Computed values

crystal	case	functional	remark	Fermi-level-independent charge state within the band gap of Si [e]
O interstitial close to the Si(001)/HfO₂ interface	0.7 Å into the Si from interface 1, the upper (001) face of Si against HfO2, bonded to 2 Si at charge 0, bonded to 1 Hf + 2 Si at charge -2	HISS	one site in one model; shallow levels aren't counted	0.00
regular Si atom (as a self-trapping site) near the interface of HfO2/nitrided SiO2 on Si(001)	1.1 Å inside a-SiO₂, from interface 3, the second interface of SiO₂ with HfO₂, site with 2 N + 2 O neighbours	DFT-HSE06	one site in one model; shallow levels aren't counted	0.00
Si vacancy near the Si₃N₄/Si(111) interface	d = 1.7 Å into Si from interface 1, 4 bonded Si neighbours	TASK	one site in one model; shallow levels aren't counted; the defect moves or rebonds away from this site	0.00
O vacancy with added NH near the interface of SiO2 on Si(001) (model 2)	0.8 angstroms inside the silicon from interface 1	HISS	one site in one model; shallow levels aren't counted	0.00
interstitial O near the interface of Hf₀.₅Zr₀.₅O₂/SiO₂ on Si(001)	2.8 Å into the amorphous Hf0.5Zr0.5O2 from interface 2, the first interface of SiO2 with Hf0.5Zr0.5O2, bonded to 2 Hf + 1 Zr at charge -2	TASK	one site in one model; shallow levels aren't counted; the defect moves or rebonds away from this site	-2